First-principles data

| crystal | space group | system | method | remark | result |
|---|---|---|---|---|---|
| intermetallic LaGd5PtMg2 | Amm2, orthorhombic | - | MS-B86bl | - | DOS near EF (about ±0.4 eV) 1.096 states/eV per atom; spin polarization near EF 0.01 %; highest spin moment of any atom 7.244 Bohr magnetons |
| nickel bismuth oxide (NiBiO4) | I4_1md, tetragonal | - | r2SCAN | - | atomic volume 11.6 Å³/atom |
| Mg3V2O8 (magnesium orthovanadate) | R-3m, rhombohedral | phosphorus substituting for oxygen (3-fold site), 1 in every 32 substituted | HLE17 | - | net magnetic moment of the simulation cell (spin only) 0.975 Bohr magnetons; highest spin moment of any atom 0.365 Bohr magnetons |
| lead mercury selenide (PbHg3Se4) | I-42m, tetragonal | - | HSE06 | - | atomic volume 32.0 Å³/atom |
| B-type lutetium oxide | - | neutral interstitial lithium, Lu-rich limit, 30-atom supercell | OFR2 | doubtful: it includes the strain energy of another functional's geometry | formation enthalpy 2.07 eV |
| Co2NiCuAl4 | Amm2 | neutral Cu-on-Ni antisite, 32-atom cell | SG4 | - | DOS near EF (about ±0.4 eV) 0.474 states/eV per atom |
| intermetallic Pd4AuSn(100) | C2/m, monoclinic | 4.2 Å thick | PBEsol+DMFT | - | maximum long-time d-shell magnetic moment in the paramagnetic phase 0.029 Bohr magnetons; largest instantaneous d-shell magnetic moment 0.615 Bohr magnetons; mass enhancement m*/m 1.031 |
| AlSiO3 | P-31m, trigonal | - | PBEsol | - | hole effective mass mh* harmonically averaged over directions 0.819 m₀; arithmetic mean of the Voigt and Reuss shear moduli 89.38 GPa; Hill-averaged Young's modulus 225.6 GPa; C11 359.9 GPa; C12 95.93 GPa; C13 74.61 GPa |
| cobalt aluminum germanide (CoAlGe) | P4/nmm, tetragonal | tin substituting for germanium, 1 in every 8 substituted | r2SCAN+rVV10 | - | DOS near EF (about ±0.4 eV) 0.359 states/eV per atom; spin polarization near EF 17.38 %; net magnetic moment of the simulation cell (spin only) 4.592 Bohr magnetons; highest spin moment of any atom 0.685 Bohr magnetons |
| Sr4Pd4Au4As4Bi3Sb | I4mm, tetragonal | - | r2SCAN+SOC | doubtful: it includes the strain energy of another functional's geometry | E_mix (ref. SrPdAuAsSb and SrPdAuAsBi, both P4/nmm) -3.621 meV atom⁻¹ |
| intermetallic AuCu2Zn(100) | I-4m2, tetragonal | 9.4 Å thick | HSEsol | - | computed bandgap energy 0.00 eV |
| intermetallic Ti2Cr2AlGa11 | Fmm2, orthorhombic | - | r2SCAN | - | DOS near EF (about ±0.4 eV) 0.315 states/eV per atom; spin polarization near EF -15.73 %; highest spin moment of any atom 2.877 Bohr magnetons |